DFT results

| crystal | symmetry | case | functional | remark | E_surf [J/m²] |
|---|---|---|---|---|---|
| PtBeBr₆ | Ibam | (110)-oriented surface | DFT (r2SCAN) | - | 0.03 |
| Zr₂TlAsSe₂ | R-3m | (0001)-oriented surface | r2SCAN+rVV10 | - | 0.36 |
| CuReO4 | P3121 | (10-10) surface | DFT (r2SCAN) | perhaps lowered by a distortion | 0.23 |
| Si₁₆C₁₅N | Cm | (010)-oriented surface | DFT (r2SCAN) | - | 2.49 |
| TiSi2-type titanium digermanide | - | (311)-oriented surface | r2SCAN+rVV10 | - | 1.57 |
| GeSiB₅ | Cm | (10-1)-oriented surface | DFT (r2SCAN) | may be polar | 2.17 |
| WNa₅SbSe₈ | I-4m2 | (001)-oriented surface | r2SCAN+rVV10 | - | 0.29 |
| arsenic(V) oxide | C2/c | (110)-oriented surface | r2SCAN+rVV10 | - | 0.53 |
| Ni3P | I-4 | (130) surface, no spin | DFT (r2SCAN) | - | 1.85 |
| La₂Lu₁₀Mg₉Ga₄Ge₅Ta₂O₄₈ | I-4 | (001)-oriented surface | DFT (r2SCAN) | - | 1.50 |
| Fe5Al2Ge | P4/nmm | (114) surface | DFT (r2SCAN) | - | 1.65 |
| LiNa₁₄ | I4/m | (101)-oriented surface | DFT (r2SCAN) | - | 0.27 |
| barium metaniobate | P-3 | (01-11)-oriented surface | DFT (r2SCAN) | - | 0.58 |
| copper metavanadate | C2/c | (10-1)-oriented surface | DFT (r2SCAN) | - | 0.83 |
| RbC9 | P63/mmc | (0001) surface | DFT (r2SCAN) | - | 0.18 |
| Cd14GeTe16 | P1 | (01-1) surface | r2SCAN+rVV10 | - | 0.38 |